Compound  System  Method  Remark  Switching barrier [meV per formula unit]  Energy of the reversed state relative to the start, with the dopants left in place [meV per formula unit]  Spontaneous polarization (half the charge switched along c) [μC/cm²]
wurtzite Al0.75Sc0.25N co-doped with Mg (4.17% of cation sites) and Si (4.17% of cation sites)  zero external stress, single Al32Sc12Si2Mg2N48 SQS cell, concerted ferroelectric switching via layered hexagonal geometry  r2SCAN+rVV10  not checked against measurements  122.7  9.1  116.3